| Compound | System | Functional | Remark | Result |
|---|---|---|---|---|
| O-deficient site (V_O) with added N close to the a-SiO$_{2}$/a-InGaZnO$_{4}$ interface | 2.2 Å into the amorphous InGaZnO4 from interface 1 | DFT-r2SCAN | one site in one model; a lower structure may be missing; not checked against measurements | energy required to remove the N atom to a free atom, with the Fermi level at the CBM of amorphous InGaZnO$_{4}$ 4.42 eV |
| O-deficient site (V_O) with added N close to the a-Al$_{2}$O$_{3}$/a-InGaZnO$_{4}$ interface | 5.1 Å into the amorphous Al2O3 from interface 1 | DFT-HSE06 | one site in one model; a nearby site is lower; a lower state of another sort isn't counted; a lower structure may be missing; not checked against measurements | dissociation energy for release of a free N atom, E$_{F}$ = E$_{VBM}$ of a-InGaZnO$_{4}$ 0.74 eV; energy released on binding a free N atom, with the Fermi level at mid-gap of amorphous InGaZnO$_{4}$ 2.05 eV; energy required to remove the N atom to a free atom, with the Fermi level at the CBM of amorphous InGaZnO$_{4}$ 4.84 eV |